MACE-MPA-0+D3(BJ) (machine-learned potential) run on NaSbSeTe (space group P2/m, monoclinic) finished: heat of formation = -0.6 eV/atom
PBE+D3(BJ) run on HfZr2TaS8 (space group P2), sheet, 1 layer finished: heat of formation = -1.4 eV/atom
r2SCAN+D3(BJ) run on orthorhombic calcium dichloride (space group Pnnm, orthorhombic) (remark: doubtful: it includes the strain energy of another functional's geometry) finished: heat of formation = -2.8 eV/atom [observed: formation enthalpy -795.8 kJ/mol (hydrophilite, 298.15 K)]
PBEsol run on As₂In₃Sb (space group Cmc2₁, orthorhombic) finished: heat of formation = -0.1 eV/atom
MACE-MPA-0 (machine-learned potential) run on LiBeAs (space group P4/nmm) finished: heat of formation = -0.5 eV/atom
PBE run on PdNiGe2 (space group Pmc21) (remark: doubtful: it includes the strain energy of another functional's geometry) finished: heat of formation = -0.3 eV/atom
r2SCAN run on ordered Cd₀.₅Mg₀.₅Mo₀.₅W₀.₅O₄ (space group P2, monoclinic) (remark: doubtful: it includes the strain energy of another functional's geometry) finished: heat of formation = -2.3 eV/atom
PBE+D3(BJ) run on hafnium tin sulfide HfSn₂S₆ (space group R3̄, rhombohedral) finished: heat of formation = -0.8 eV/atom